Simulation summary

Q: What does DFT (PBEsol) give for Hf₆ZrTiO₂ (P4/mmm, #123)?
A: The density of states within about 0.2 eV of the Fermi level is 0.739 states/eV per atom, the shear modulus (Hill average) is 83.61 GPa, the Young's modulus (Hill average) is 211.0 GPa, the elastic constant C11 is 241.5 GPa, the elastic constant C12 is 97.46 GPa and the elastic constant C13 is 101.9 GPa.

Q: What does PET-OMat-S (machine-learned potential) give for FeNi₉Zn₂ (P4/mmm, #123) (biaxial ε∥ = -3%, (001) plane)?
A: The volume is 11 Å³/atom.